Simulation summary

| compound | symmetry | case | method | result |
|---|---|---|---|---|
| ZrVCu2Ga4 | P4mm | -1.5% uniaxial strain along [100] | GGA-PBEsol | DOS within ~0.2 eV of EF 0.537 states/eV per atom; E(ε) − E(0) 1.514 meV per atom; σ (uniaxial, tension positive) -2.229 GPa |
| orthorhombic MnPdPtNi | Pmmm | at the lattice parameters of MnCoPtNi | AM05 | DOS within ~0.2 eV of EF 0.969 states/eV per atom; electron spin polarization in an energy window around EF 22.35 %; highest spin magnetic moment among all atomic sites 3.180 μ_B |
| tetragonal NpRu₂Ge₂ | I4/mmm | - | HSE | DOS within ~0.2 eV of EF 0.355 states/eV per atom; electron spin polarization in an energy window around EF 14.05 %; highest spin magnetic moment among all atomic sites 3.768 μ_B |
| tetragonal Ta₅Co | P4/mmm | - | DFT-LDA | DOS within ~0.2 eV of EF 0.999 states/eV per atom |